First-principles data

Pd2GeSi (Pmn2_1), (100) surface plane, film thickness 3.5 Å
functional: WC
DOS within ~0.2 eV of EF: 0.423 states/eV per atom

Al3InAsPSb2 (Pmm2)
functional: DFT (LDA)
ΔH_mix relative to InAl3As2Sb2 (Pmm2) and InAl3P2Sb2 (Pmm2): 0.663 meV atom⁻¹
orientationally averaged effective hole mass (harmonic average): 0.176 m_e
largest normal-mode wavenumber at the simulation cell's Brillouin-zone center: 393.1 cm⁻¹

Al3Hf8Ge (P422)
functional: LAK
DOS within ~0.4 eV of EF: 0.677 states/eV per atom

ZnZr4GeC2 (P-6m2), neutral C vacancy, 32-atom supercell, elemental reference states
functional: DFT-PBEsol
remark: doubtful: it includes the strain energy of another functional's geometry
formation energy: 2.90 eV

Al2AsP (P-4m2), neutral interstitial Li atom, 64-atom supercell, elemental reference states
functional: DFT-PBE
remark: doubtful: it includes the strain energy of another functional's geometry
formation energy: 0.45 eV

L12 Ga3Lu, (111) surface plane, film thickness 12.0 Å
functional: DFT (LDA)
DOS within ~0.2 eV of EF: 0.378 states/eV per atom

Sn2GeSi3N8 (Pm), neutral Ge-on-Si antisite (site 2 of 3), 28-atom cell, from the pure elements
functional: DFT-PBEsol
formation energy: 2.10 eV

AlGaNP (P3m1)
functional: PET-OMat-S+D3(BJ) (machine-learned potential)
elastic stiffness constant C44: 43.93 GPa
νH: 0.287
Vickers hardness (empirical model): 8.081 GPa
aggregate compressional wave velocity VP: 6.872 km/s
isotropic aggregate VS: 3.753 km/s
Debye characteristic temperature from elastic data: 500.0 K

GaAl3N4 (P3m1)
functional: DFT-PBEsol
unit-cell parameter a: 3.131 Å
c-axis length: 10.09 Å
crystallographic density Dx: 4.007 g cm⁻³
average nearest-neighbor distance ⟨dNN⟩: 1.903 Å
closest atom–atom distance: 1.898 Å

Ga2Sc2Mg (P4/mbm)
functional: DFT (r2SCAN)
DOS within ~0.4 eV of EF: 0.635 states/eV per atom

GaInN2 (Cm)
functional: DFT-PBEsol
unit-cell parameter a: 12.33 Å
unit-cell parameter b: 3.347 Å
c-axis length: 5.840 Å
crystallographic density Dx: 6.621 g cm⁻³
average nearest-neighbor distance ⟨dNN⟩: 1.999 Å
conventional-cell β: 117.8 degrees

Sn2CdSeTe2 (P3m1), Cl substituting for Se, 1 in 4
functional: DFT (r2SCAN)
DOS within ~0.4 eV of EF: 0.197 states/eV per atom